First-principles data

Calculations on C migration by the vacancy mechanism in AlN (wurtzite, on N's site, paired with a vacancy of N, charge +2) with RPA+ on r2SCAN's orbitals (remark: this method missed its lab check) yield an E_mig (within the (0 0 1) plane) of 3.40 eV.
With CCSD(T) embedded in RPA+, we obtain for C interstitial migration in monoclinic zirconium(IV) oxide (q=+4) (remark: this method missed its lab check) a migration barrier along [0 0 1] of 0.92 eV.
With r2SCAN, we obtain for Be interstitial migration in bixbyite yttrium sesquioxide (#206) (q=+2) an energy barrier for three-dimensional migration of 2.00 eV.
Calculations on Co interstitial migration in β-gallium sesquioxide (q=+1, unpaired electrons: 2) with HSE06 (remark: this method missed its lab check) yield a migration barrier along [0 1 0] of 0.07 eV.